DFT results

We ran SevenNet-0 (machine-learned potential) on NbTa3Na4O12 (space group Im-3m, no. 229) and found that its volume is 12.7 Å³ per atom. When Cd4S3Se (space group P3m1, no. 156) is calculated with DFT-r2SCAN, the volume is 26.3 Å³ per atom. We ran PET-OMAD-S+D3(BJ) (machine-learned potential) on Ag4BrCl3 (space group Pm-3m, no. 221) and found that its volume is 20.0 Å³ per atom. When TiVO4 (space group Cmmm) is calculated with SevenNet-0 (machine-learned potential), the volume is 10.5 Å³ per atom. We ran PET-OMat-S (machine-learned potential) on HfZrN2 (space group P4/mmm, no. 123) and found that its volume is 11.9 Å³ per atom. We ran DFT-r2SCAN on NbTiHfN3 (space group Imm2, no. 44) and found that its volume is 10.7 Å³ per atom. We ran DFT-PBEsol on Sc3SN2 (space group Immm, no. 71) and found that its volume is 13.1 Å³ per atom. We ran rVV10 on Sc2Ge2Se5 (space group P-3m1, no. 164) and found that its volume is 24.4 Å³ per atom. We ran MEAM (force field) on CoCu3 (space group P4/mmm) and found that its volume is 11.7 Å³ per atom. We ran DFT (LDA) on CaMgCo4S8 (space group F-43m) and found that its volume is 16.5 Å³ per atom. We ran DFT-PBE on KSb2 (space group C2/m) and found that its volume is 39.9 Å³ per atom. We ran PET-MAD-S 1.6 (machine-learned potential) on Si3Ge2Sn (space group Imm2, no. 44) and found that its volume is 23.3 Å³ per atom.